r²SCAN+rVV10 gives the band of the antisymmetric C-H stretch of CH3 bonded to Si (6 modes per cell) at the reacting site before the step O-SiMe3* + BCl3 → O-BCl2* + SiMe3Cl (earlier: SiMe3(NMe2) binds at O-H and loses NMe2 as HNMe2) on α-cristobalite SiO2(101) with 4.9 single silanols per nm² (1.6 nm² cell) an average length of the stretching bonds of 1.095 angstrom and a bond-projected interatomic force constant in Cartesian coordinates of 30.0 eV/Å². r²SCAN on r²SCAN+rVV10 geometries gives an Al atom (bonded to 2 C, and to F of the surface) of intact adsorbed AlMe3 on fluorinated monoclinic HfO2(-111), with 18.3 F per nm² (coverage 0.76 per nm²) (remark: the surface is metastable, as it has a lower form; partly dissociated, with a bond stretched by over 18%; at best metastable, as a reacted form is lower; a bond of the surface opens) a Q_Bader of Al (ground state) of 2.31 e, a Q_Bader of Al (final state, incl. core-hole charge) of 2.36 e and a change in adsorbate Bader electron population from the ground state to the core-hole state (overestimates electron transfer) of 0.19.